Calculations on LaSiBi in Cmcm with r²SCAN+rVV10 yield a calculated energy gap including spin-orbit interaction of 0.00 eV.
With r²SCAN+rVV10, we obtain for LaMgBi2 in P4/nmm a calculated energy gap including spin-orbit interaction of 0.00 eV.
With HSE06, we obtain for Ba3MgTe2O9 in P-3m1 a calculated energy gap including spin-orbit interaction of 0.00 eV.
Calculations on La4AuGa in P21/m with r2SCAN yield a calculated energy gap including spin-orbit interaction of 0.00 eV.
With HSE06, we obtain for AuInTe2 in P-4m2 a calculated energy gap including spin-orbit interaction of 0.00 eV.
Calculations on CaAu2 in Imma with r2SCAN yield a calculated energy gap including spin-orbit interaction of 0.00 eV.
With r2SCAN, we obtain for HfAuZn4 in P6/mmm a calculated energy gap including spin-orbit interaction of 0.00 eV.
With r2SCAN, we obtain for HfPdCuZn in F-43m a calculated energy gap including spin-orbit interaction of 0.00 eV.